First-principles data

Compound  Case  Theory  Remark  Result
amorphous In-Ga-Zn-O (In:Ga:Zn = 2:3:1)  O atom (bonded to 1 In, 1 Ga and 1 Zn at 1.86 to 2.11 Å), defect-free, melt-quenched sample 7  r2SCAN with semicore states  such values missed their lab check; a learned potential made the glass  electric quadrupole coupling constant C_Q of the O-17 nucleus 5.27 MHz
amorphous In-Zn oxide (In:Zn = 2:1)  O atom (bonded to 3 In and 1 Zn; 2.83 Å from the defect) at an O vacancy holding one H (charge +1; as H on metal; the missing O was bonded to 3 In; nearest metals In at 2.0 Å, In at 2.3 Å, In at 3.4 Å, In at 3.6 Å and In at 3.8 Å)  DFT (r2SCAN)  such values missed their lab check; a learned potential made the glass; the sign means little, as η is near 1  electric quadrupole coupling constant C_Q of the O-17 nucleus 2.39 MHz; EFG tensor asymmetry 0.94